{"formula": "Rh2In3Sn", "sg": "Fmm2", "xc": "BEEF-vdW", "remark": "doubtful", "ΔH_mix relative to RhSn2 (I4/mcm) and RhIn2 (I4/mcm) [meV atom⁻¹]": -5.707}